First-principles data

Nb2AuC (No. 194) | anisotropic Eliashberg theory in r2SCAN | superconducting temperature by anisotropic Eliashberg theory in r2SCAN 1.3 K